Q: What does DFT (r2SCAN) give for a pair made of a Si antisite on the N site and a B atom occupying a Si lattice site in beta-silicon nitride (space group P6_3/m) (C1 geometry, q = +2)?
A: The mean separation of the defect's boron atom from 2 neighbouring nitrogen atoms is 1.452 Å and the total spin moment m_spin is 0 Bohr magnetons.